Simulation summary

When Nb₄Pd in Fmmm, orthorhombic is calculated with r²SCAN+rVV10, the volume is 17.1 Å³/atom.